amorphous oxide with a metal composition of In:Ga:Zn = 2:1:1, metal atom (of those within 4 Å) whose 1s level changes most at an O vacancy (charge +2) by HSE06 ΔSCF on r²SCAN geometries (remark: not checked against measurements; a learned potential made the glass; without the cell's charged background, about 0.2 eV higher per unit of positive charge; some sites include a lasting rearrangement of the glass) => average Ga 2p binding energy shift for 4 sites occupied by Ga, with respect to the Ga average in the defect-free film 0.45 eV, Ga 2p CLS (min. of 4 Ga sites, site BE minus average Ga BE in the defect-free film) -0.15 eV, XPS binding-energy shift of Ga 2p from the gallium average in the defect-free film (highest value among 4 sites where the probed atom is Ga) 0.98 eV, average In 3d binding energy shift for 13 sites occupied by In, with respect to the In average in the defect-free film 0.49 eV, In 3d CLS (min. of 13 In sites, site BE minus average In BE in the defect-free film) -0.80 eV, XPS binding-energy shift of In 3d from the indium average in the defect-free film (highest value among 13 sites where the probed atom is In) 0.92 eV
cubic NiSi2 (nickel disilicide) (space group Fm-3m), free-standing (110) slab, 0.76 nm thick,, 4 atomic layers thick, [1-10] transport direction, T = 300 K by PBEsol on rescaled r²SCAN geometries (remark: not checked against measurements) => width-normalized ballistic conductance 4.90 G₀/nm, ballistic electrical conductance divided by cross-section area 0.498 ×10¹⁵ S/m², ballistic conductance per area normalized to the bulk value 0.853, CRTA conductivity divided by the bulk value at identical τ 0.846